Computed values

When BaAlAu2Zn (I-4m2) is calculated with MACE-MPA-0 (machine-learned potential), the K_0 is 49 GPa.

We ran PET-MAD-S 1.6 (machine-learned potential) on ScAuGaAl4 (No. 123) and found that its K_0 is 90 GPa.

We ran PBEsol on BaRhSiO6 (No. 149) (remark: doubtful) and found that its K_0 is 108 GPa.

When CuCd2GaSe4 (I-4) is calculated with PET-MAD-S 1.6 (machine-learned potential), the K_0 is 56 GPa.

We ran PBEsol on MgCu5 (Cmmm) and found that its K_0 is 128 GPa.

When MoTaW4 (No. 65) is calculated with EAM (force field), the K_0 is 279 GPa.

We ran SevenNet-l3i5 (machine-learned potential) on Pb2CdS3 (Immm) and found that its K_0 is 60 GPa.

When Mg3Pt2Au (No. 123) is calculated with PBEsol, the K_0 is 119 GPa.